Computed values

crystal, symmetry, system, functional, remark, ΔE_sub [eV]
S2Sn, "I4_1/amd, tetragonal", "tantalum substituting for tin, 1 out of 8", DFT-PBEsol, doubtful, -1.30
Zn6SeTe5, Cm, "Al substituting for Zn (site 3 of 6), 1 in 18", DFT-r2SCAN, doubtful, 1.21